| crystal | symmetry | system | theory | remark | result |
|---|---|---|---|---|---|
| Hf2IrSi2 | P4/mbm | - | HSE06 | - | computed band gap 0.00 eV |
| Fe6 Ni5 Pd1 | Cmmm | neutral O interstitial, 36-atom cell, from the pure elements | HSE06 | doubtful: it includes the strain energy of another functional's geometry | formation energy 0.87 eV |
| Al3 Co5 Fe4 | Imm2 | - | LDA | doubtful: it includes the strain energy of another functional's geometry | energy of mixing from Fe3Al and Co3Al in the Fm-3m structure -110.2 meV/atom |
| Cl4 Cu2 K1 Li1(100) slab | I222 | 12.7 Å film | HSE06 | - | electron affinity 2.47 eV |